{"formula": "ordered BaS₀.₂Se₀.₈", "sg": "Immm", "case": "P_{Se} center (site 2 of 2), 1/20 substitution", "xc": "MACE-MPA-0 (machine-learned potential)", "ΔE_sub [eV]": 2.40}
{"formula": "Sc₃Mn₂PdGe₃", "sg": "Amm2", "xc": "PBEsol+SOC", "remark": "not the ground state", "net magnetization [μB per atom]": 0.46}